## NaCl-type HoBi
r²SCAN+rVV10 results
DOS at EF with SOC: 0.15 per eV per atom

## Y5Si2Se2 (space group Cmce, orthorhombic)
DFT (r2SCAN) results
closest Si–Si contact distance: 2.73 Å
first-neighbor distance r(Y–Si): 2.94 Å
first-neighbor distance r(Y–Se): 2.95 Å

## C14H6BiClN2O4 (space group P-1, triclinic)
r²SCAN+rVV10 results
average volume per atom: 11.1 Å3/atom

## YSc4Hf (space group Amm2, orthorhombic)
DFT (r2SCAN) results
number of 4d electrons per yttrium atom in filled states: 2.4
centroid of the occupied Y 4d PDOS (EF = 0): -1.03 eV
number of 3d electrons per scandium atom in filled states: 1.8
centroid of the occupied Sc 3d PDOS (EF = 0): -0.88 eV
number of 5d electrons per hafnium atom in filled states: 3.2
centroid of the occupied Hf 5d PDOS (EF = 0): -0.99 eV

## Tutton's salt K2Fe(SO4)2·6H2O
r²SCAN+U results
EFG tensor eigenvalue Vzz for K: -0.79 ×10²¹ V/m²
EFG asymmetry parameter η at the K site: 0.87
size of the K NMR quadrupolar coupling CQ: 1.15 MHz
max. NQR freq. (K): 0.646 MHz
EFG tensor eigenvalue Vzz for Fe: 16.7 ×10²¹ V/m²
EFG asymmetry parameter η at the Fe site: 0.22

## Mg5PdIn2 (space group I4/mmm, tetragonal)
DFT (r2SCAN) results
width of the energy range where the principal components of Re ε differ in sign: 0.00 eV
average interband dielectric loss factor ε″ over the 800–2500 nm band: 46

## CdPtF6 (space group P-31c, trigonal)
hybrid DFT (HSE06) results
calculated energy gap: 4.43 eV

## Ca2Ni2Si (space group C2/c, monoclinic)
DFT (r2SCAN) results
volume-normalised absorption cross-section of a small spherical particle in water over 400–700 nm: 23 μm²/μm³
volume-normalised absorption cross-section of a small spherical particle in water over 700–1350 nm: 4.3 μm²/μm³

## ZrMoZn (space group R-3m, rhombohedral)
DFT (r2SCAN) results
average volume per atom: 17.6 Å3/atom

## ScNi (space group Cmcm, orthorhombic)
DFT (r2SCAN) results
modulus of elasticity in shear: 30.0 GPa
Young's modulus of elasticity: 82.0 GPa
Poisson's ratio ν: 0.37
volumetric mass density: 5.28 g/cm³
incompressibility K: 98.4 GPa
AU: 0.88

## HfNb2AlC2 (space group P63/mmc, hexagonal)
DFT (r2SCAN) results
average volume per atom: 13.9 Å3/atom

## GaOsO4 (space group I41md, tetragonal)
DFT (r2SCAN) results
reflection dip wavelength λ_dip: 500 nm
R at the reflectance dip: 10 %

## La3TcO6(BO3) (space group P63, hexagonal)
r²SCAN shifted to the HSE06 gap results
RI (long-wavelength limit): 2.13
electronic contribution to the dielectric constant: 4.53
n at 589 nm: 2.21
birefringence Δn at long wavelengths: 0.080
birefringence at 589 nm: 0.109
threshold energy for direct absorption of 1 per micrometer: 2.55 eV

## Sr2Ag3RuO6 (space group C2/m, monoclinic)
DFT (r2SCAN) results
ΔHf: -1.47 eV/atom

## Pd8BiP2 (space group C2/m, monoclinic)
DFT (r2SCAN) results
average volume of palladium atoms by Bader partitioning: 16.2 Å3
average volume of bismuth atoms by Bader partitioning: 19.9 Å3
average volume of phosphorus atoms by Bader partitioning: 12.2 Å3

## La2CuIn3 (space group Pmm2, orthorhombic)
DFT (r2SCAN) results
first-neighbor distance r(Cu–In): 2.69 Å
closest In–In contact distance: 2.87 Å
first-neighbor distance r(La–In): 3.28 Å
first-neighbor distance r(La–Cu): 3.32 Å

## Y6In2C (space group Fm-3m, cubic)
DFT (r2SCAN) results
lightness in the CIE L*a*b* color space: 73
CIELAB a*: 8
CIELAB b*: 1
colour coordinate C* (CIELAB): 8

## Co2MnS4 (space group P4122)
DFT (r2SCAN) results
first-neighbor distance r(Co–S): 2.22 Å
first-neighbor distance r(Mn–S): 2.38 Å

## SrMg2Zn2Si2 (space group R-3m, rhombohedral)
DFT (r2SCAN) results
Fermi-level density of states: 0.24 per eV per atom

## La4PtAu (space group P21/m, monoclinic)
DFT (r2SCAN) results
C44: 21.2 GPa
C55: 22.9 GPa
C66: 10.1 GPa
C15: -12.3 GPa
C25: -0.2 GPa
C35: 0.1 GPa

## Ca4NpN5 (space group I4/m)
DFT (r2SCAN) results
average volume per atom: 14.6 Å3/atom

## Hf2ZrRhAu2Al3 (space group Amm2, orthorhombic)
DFT (r2SCAN) results
Fermi-level density of states: 0.41 per eV per atom

## La2IrIn (space group Cmcm, orthorhombic)
DFT (r2SCAN) results
DOS at EF with SOC: 0.59 per eV per atom

## Ta2TeSe8 (space group I422, tetragonal)
r²SCAN+rVV10 results
average net Bader charge per Ta atom: 1.73 e
average net Bader charge per Te atom: -0.04 e
average net Bader charge per Se atom: -0.43 e

## CuGaCrSe4 (space group P4122, tetragonal)
DFT (r2SCAN) results
average net Bader charge per Cu atom: 0.51 e
average net Bader charge per Ga atom: 1.12 e
average net Bader charge per Cr atom: 1.24 e
average net Bader charge per Se atom: -0.72 e

## Y3Cu2Ga4 (space group C2/m)
DFT (r2SCAN) results
C44: 66.0 GPa
C55: 44.3 GPa
C66: 65.0 GPa
C15: -19.7 GPa
C25: 0.8 GPa
C35: -20.2 GPa

## TlSmSe2 (space group R-3m)
hybrid DFT (HSE06) results
remark: 4f levels left out
calculated energy gap: 1.66 eV

## NiIrB (space group F-43m)
DFT (r2SCAN) results
interband imaginary permittivity ε″ at 0.5 eV: 31
interband imaginary permittivity ε″ at 0.75 eV: 32
interband imaginary permittivity ε″ at 1 eV: 24
interband imaginary permittivity ε″ at 1.25 eV: 25
interband imaginary permittivity ε″ at 1.5 eV: 24
interband imaginary permittivity ε″ at 2 eV: 21

## CsRbOs2O8 (space group C2/m)
r²SCAN+rVV10 results
electron density-of-states effective mass: 5.0 m₀
CB effective density of states at room temperature: 2.8e+20 cm^-3
energy of the next same-spin conduction band above the lowest conduction band: 0.00 eV
spin splitting between the conduction band edges: 0.33 eV
hole effective mass mh*: 11 m₀
density of states effective mass of holes: 8.8 m₀

## CaNiAuSi2 (space group I-4m2)
DFT (r2SCAN) results
average volume of calcium atoms by Bader partitioning: 13.0 Å3
average volume of nickel atoms by Bader partitioning: 14.9 Å3
average volume of gold atoms by Bader partitioning: 23.4 Å3
average volume of silicon atoms by Bader partitioning: 16.8 Å3

## La6AlSi2 (space group Immm, orthorhombic)
DFT (r2SCAN) results
Fermi-level density of states: 0.80 per eV per atom

## KTlZnBr4 (space group P21/m, monoclinic)
r²SCAN+rVV10 results
electron effective mass me* at 6° to [10−1]: 0.67 m₀
electron effective mass along [010]: 0.81 m₀
electron effective mass me* at 9° to [101]: 1.6 m₀